According to HSE06, the (110) surface of CsBr2 [I4/mmm] (10.3 Å film) has a nearest-neighbor distance averaged over all atoms of 2.994 Å, a film thickness t from the outermost nuclear positions of 7.142 Å and a closest atom–atom distance of 2.403 Å.
According to GGA-PBEsol, a (100) film of Sr2Ni3 (about 8 Å thick, with Eu for the outermost Sr) has a nearest-neighbor distance averaged over all atoms of 2.575 Å, a z<sub>max</sub> − z<sub>min</sub> of the atomic positions of 6.730 Å and a nearest-neighbour separation between a substitutional atom and the host film of 3.024 Å.
According to r²SCAN, a (100) slab of ThP<sub>2</sub>S<sub>6</sub> [P4<sub>2</sub>/m, No. 84] (13.9 Å film) has a nearest-neighbor distance averaged over all atoms of 2.112 Å, a film thickness t from the outermost nuclear positions of 11.94 Å and a closest atom–atom distance of 2.009 Å.
According to r²SCAN, the (100) surface of Ca2Zn3 [Immm] (4.4 Å film) has a nearest-neighbor distance averaged over all atoms of 2.735 Å, a film thickness t from the outermost nuclear positions of 2.401 Å and a closest atom–atom distance of 2.446 Å.
According to r²SCAN, the (10-10) surface of TaIrCo [P63/mmc] (3.7 Å film) has a nearest-neighbor distance averaged over all atoms of 2.315 Å, a film thickness t from the outermost nuclear positions of 2.341 Å and a closest atom–atom distance of 2.140 Å.
According to r²SCAN, a (110) slab of La<sub>2</sub>IrPd [P4/mmm, No. 123] (7.6 Å film) has a nearest-neighbor distance averaged over all atoms of 3.010 Å, a film thickness t from the outermost nuclear positions of 5.151 Å and a closest atom–atom distance of 2.886 Å.
According to r²SCAN, a (11-20) slab of scandium monotelluride [P6<sub>3</sub>/mmc, No. 194] (4.1 Å film) has a nearest-neighbor distance averaged over all atoms of 2.858 Å, a film thickness t from the outermost nuclear positions of 2.840 Å and a closest atom–atom distance of 2.858 Å.
According to r²SCAN, the (101) surface of Nb4SiBi2 [I4/mcm] (11.1 Å film) has a nearest-neighbor distance averaged over all atoms of 2.656 Å, a film thickness t from the outermost nuclear positions of 10.19 Å and a closest atom–atom distance of 2.482 Å.
At the HSE06 level, the (010) surface of RbGeF2Cl [P21/m] (12.0 Å film) shows a nearest-neighbor distance averaged over all atoms of 2.135 Å, a film thickness t from the outermost nuclear positions of 11.94 Å and a closest atom–atom distance of 1.807 Å.
At the HSE06 level, a (010) slab of AgGaSTe [Cc, No. 9] (4.2 Å film) shows a nearest-neighbor distance averaged over all atoms of 2.428 Å, a film thickness t from the outermost nuclear positions of 3.620 Å and a closest atom–atom distance of 2.236 Å.
According to r²SCAN, a (100) slab of Y<sub>2</sub>HfGa<sub>2</sub> [P4/mbm, No. 127] (7.3 Å film) has a nearest-neighbor distance averaged over all atoms of 2.761 Å, a film thickness t from the outermost nuclear positions of 5.896 Å and a closest atom–atom distance of 2.575 Å.
According to r²SCAN, a (100) slab of Ti<sub>4</sub>MoN<sub>4</sub> [I4/m, No. 87] (13.2 Å film) has a nearest-neighbor distance averaged over all atoms of 2.025 Å, a film thickness t from the outermost nuclear positions of 12.65 Å and a closest atom–atom distance of 1.923 Å.